{"formula": "Au1 Ba2 Ni2", "sg": "Immm", "xc": "r²SCAN", "CIE L*": 76, "CIELAB a*": -1, "b* coordinate in CIELAB colour space": 0.00, "CIELAB chroma C*": 1}
{"formula": "Bi1 Sn1", "sg": "C2/m", "xc": "r2SCAN+rVV10", "CIE L*": 94, "CIELAB a*": 0.00, "b* coordinate in CIELAB colour space": 1, "CIELAB chroma C*": 1}
{"formula": "CoNiCuSi", "sg": "F-43m", "xc": "r²SCAN", "CIE L*": 78, "CIELAB a*": 0.00, "b* coordinate in CIELAB colour space": 9, "CIELAB chroma C*": 9}
{"formula": "Ba2ZnSn", "sg": "P21/m", "xc": "r²SCAN", "CIE L*": 71, "CIELAB a*": -2, "b* coordinate in CIELAB colour space": -1, "CIELAB chroma C*": 2}
{"formula": "Tc1 Zr2", "sg": "Cmcm", "xc": "r²SCAN", "CIE L*": 78, "CIELAB a*": -1, "b* coordinate in CIELAB colour space": -2, "CIELAB chroma C*": 2}
{"formula": "Fe6 Si6 Y1", "sg": "P6/mmm", "xc": "r²SCAN", "CIE L*": 76, "CIELAB a*": -2, "b* coordinate in CIELAB colour space": 5, "CIELAB chroma C*": 6}
{"formula": "Pd2 Pt3 Zn2", "sg": "C2/m", "xc": "r²SCAN", "CIE L*": 84, "CIELAB a*": 1, "b* coordinate in CIELAB colour space": 5, "CIELAB chroma C*": 5}
{"formula": "WMn4Ru", "sg": "F-43m", "xc": "r²SCAN", "CIE L*": 83, "CIELAB a*": 0.00, "b* coordinate in CIELAB colour space": 3, "CIELAB chroma C*": 3}
{"formula": "Cu1 Zr3", "sg": "Imm2", "xc": "r²SCAN", "CIE L*": 80, "CIELAB a*": 2, "b* coordinate in CIELAB colour space": -1, "CIELAB chroma C*": 3}
{"formula": "Ni1 Ra2 Sb2", "sg": "C2/m", "xc": "r2SCAN+rVV10", "CIE L*": 66, "CIELAB a*": 3, "b* coordinate in CIELAB colour space": 5, "CIELAB chroma C*": 6}
{"formula": "Mo5 Sb1 V6", "sg": "Immm", "xc": "r²SCAN", "CIE L*": 80, "CIELAB a*": 2, "b* coordinate in CIELAB colour space": -1, "CIELAB chroma C*": 2}
{"formula": "Rh1 Ru1 Sc1 Si2", "sg": "I-4m2", "xc": "r²SCAN", "CIE L*": 76, "CIELAB a*": 3, "b* coordinate in CIELAB colour space": 9, "CIELAB chroma C*": 10}